Computed values

compound & space group & system & method & remark & defect formation energy [eV] \\
\hline
Al4PSbAs2 & I-4 & neutral As vacancy (site 1 of 2), 32-atom cell, from the pure elements & MS2 & doubtful: it includes the strain energy of another functional's geometry & 4.19 \\
ZrLi₂TeO₆ & R3, rhombohedral & neutral Li vacancy (site 1 of 2), 40-atom cell, from the pure elements & PBE & - & 4.93 \\
LiB₂C₄ & Amm2, orthorhombic & neutral C vacancy (site 1 of 3), 28-atom cell, from the pure elements & PBE & doubtful: it includes the strain energy of another functional's geometry & 2.23 \\
Mo₂PbCaO₈ & I4̄, tetragonal & neutral H interstitial, 24-atom cell, from the pure elements & PBE & doubtful: it includes the strain energy of another functional's geometry & 1.25 \\
GeSi3 & Pmma & neutral Ge vacancy, 32-atom cell, Si-rich & r2SCAN & - & 3.86 \\
MoWS₃Te & P3m1, trigonal & neutral Te-on-Mo antisite, 24-atom cell, from the pure elements & rev-vdW-DF2 & - & 4.65 \\
NbTaN₂ & P6̄m2, hexagonal & neutral Ta-on-Nb antisite, 36-atom cell, from the pure elements & PBEsol & - & -0.01 \\
AlGaNAs & R3m, rhombohedral & neutral Al vacancy, 28-atom cell, from the pure elements & MACE-MPA-0 (machine-learned potential) & - & 2.48 \\
Si2AsP & - & neutral As vacancy (site 3 of 3) in a sheet, 36-atom cell, from the pure elements & PET-OMat-S (machine-learned potential) & - & 2.43 \\
BiBa₂SbO₄Cl₂ & Amm2, orthorhombic & neutral Ba vacancy (site 1 of 2), 30-atom cell, from the pure elements & PBEsol & - & 8.14 \\
Zr₂CN & Pmmm, orthorhombic & neutral Zr vacancy (next to 2 C and 4 N), under +3% of biaxial strain in the (100) plane ({110} on the underlying cubic axes), 32-atom cell, from the pure elements & PBE & doubtful: it includes the strain energy of another functional's geometry & 4.86 \\
Mo₃WS₆Se₂ & P3m1, trigonal & neutral W-on-Mo antisite (site 2 of 3), 36-atom cell, from the pure elements & PBE+D3(BJ) & - & 0.26 \\
SnSi₂Ge₃ & I4̄m2, tetragonal & neutral interstitial Si, 54-atom cell, from the pure elements & PBEsol & doubtful & 2.65 \\
CuPt-ordered In2PAs & R3m & neutral In vacancy (next to 3 As and 1 P), 28-atom cell, from the pure elements & PET-OMat-S (machine-learned potential) & - & 3.25 \\
In₄N₂PAs & I4̄2m, tetragonal & neutral As-on-P antisite, 32-atom cell, from the pure elements & LDA & doubtful: it includes the strain energy of another functional's geometry & 0.18 \\
GaIn₂Sb₃ & P3m1, trigonal & neutral In-on-Sb antisite (next to 4 In), 24-atom cell, from the pure elements & MACE-MPA-0 (machine-learned potential) & - & 0.88 \\